Q: What does r²SCAN+rVV10//rev-vdW-DF2 give for Mo(PhEt)2 adsorbed on Mo(110) precovered with 0.6 PhEt per nm² (1.75 nm² cell, PhEt: ethylbenzene) (remark: the same calculation in rev-vdW-DF2 missed its lab check on clean surfaces)?
A: The change in adsorption energy from the clean surface (positive if weaker) is 0.14 eV.

Q: What does RPBE//rev-vdW-DF2 give for CH3CH2I on acac-precovered Rh(111) (1.9 acac/nm²) (1.57 nm² cell, acac: acetylacetonate) (remark: the same calculation in rev-vdW-DF2 missed its lab check on clean surfaces; the clean surface's cell may differ in width)?
A: The change in adsorption energy from the clean surface (positive if weaker) is 0.54 eV.

Q: What does r²SCAN+rVV10//rev-vdW-DF2 give for Ru(CO)2 on O-precovered Ru(0001) (11.8 O/nm²) (supercell area of 1.02 nm²) (remark: the same calculation in rev-vdW-DF2 missed its lab check on clean surfaces; a ligand is bound by another atom than usual)?
A: The change in adsorption energy from the clean surface (positive if weaker) is 1.42 eV.